Computed values

## RbSbBrF3 (P-1), interstitial Br, in the growth that favours it most
r2SCAN with HSE06 band edges results
defect formation energy with EF halfway between the VBM and CBM: 1.63 eV

## La₃Cu₃Bi₄ (I4̄3d, #220), Sn_Bi defect, optimal growth conditions for forming the defect
r2SCAN+rVV10 with HSE06 band edges results
defect formation energy with EF halfway between the VBM and CBM: 0.45 eV

## cesium tetrathioarsenate (Cs₃AsS₄) (Pnma, #62), Va_Cs defect, 4c position, (x, y, z) = (0.16, 0.25, 0.09), growth chemical potentials minimizing the defect's E_form
r2SCAN+rVV10 with HSE06 band edges results
remark: further charges may be stable
defect formation energy with EF halfway between the VBM and CBM: 0.34 eV

## half-Heusler ScNiBi, N_Bi defect, optimal growth conditions for forming the defect
r2SCAN with HSE06 band edges results
remark: further charges may be stable
defect formation energy with EF halfway between the VBM and CBM: 4.89 eV

## LiAsSe2 (Cc), Li on As's site, in the growth that favours it most
r2SCAN with HSE06 band edges results
remark: further charges may be stable
defect formation energy with EF halfway between the VBM and CBM: 0.90 eV

## stannite Ag₂CdGeSe₄, Al_Ge defect, optimal growth conditions for forming the defect
r2SCAN+rVV10 with HSE06 band edges results
defect formation energy with EF halfway between the VBM and CBM: 0.38 eV

## FeAs₄ (C222₁, #20), Ge_As defect, 8c position, (x, y, z) = (0.22, 0.48, 0.7), growth chemical potentials minimizing the defect's E_form
r2SCAN with HSE06 band edges results
defect formation energy with EF halfway between the VBM and CBM: 0.39 eV

## defect chalcopyrite ZnGa2Se4 (I-4), Si on Ga's site, site 2c at 0 0.5 0.25, in the growth that favours it most
r2SCAN with HSE06 band edges results
defect formation energy with EF halfway between the VBM and CBM: 0.33 eV

## rhombohedral BiAlO3 (R3c), F on O's site, in the growth that favours it most
r2SCAN with HSE06 band edges results
remark: further charges may be stable
defect formation energy with EF halfway between the VBM and CBM: 0.09 eV

## Ga2SbSe4 (P4/nnc), Br on Se's site, in the growth that favours it most
r2SCAN+rVV10 with HSE06 band edges results
defect formation energy with EF halfway between the VBM and CBM: 0.90 eV

## LaBi3Se6 (P21/m), Sn on Bi's site, site 2e at 0.6 0.25 0.15, in the growth that favours it most
r2SCAN+rVV10 with HSE06 band edges results
defect formation energy with EF halfway between the VBM and CBM: 0.38 eV

## Zn₂TaN₃ (Cmc2₁, #36), Va_N defect, Wyckoff position 8b (0.16, 0.17, 0.38), chemical potentials fixed by the host's decomposition products
r2SCAN with HSE06 band edges results
defect formation energy with EF halfway between the VBM and CBM: 2.06 eV